First-principles data

Mo((CH3)3CN)2(CH3NCH2)(N(CH3)2) adsorbed on Mo(110) precovered with 4.6 CN per nm², A = 1.75 nm² / rev-vdW-DF2 (remark: the layer rearranges into a higher form than its reference, and a lower one may exist) / minimum Mo(ads)-Mo(surf) bond distance 2.62 Å / nearest surface Mo distance from adsorbate C 2.40 Å / nearest surface Mo distance from adsorbate N 1.96 Å / longest molybdenum-nitrogen bond length in the adsorbate 2.34 Å / longest carbon-nitrogen bond length in the adsorbate 1.50 Å / maximum C-C bond length within the adsorbate 1.54 Å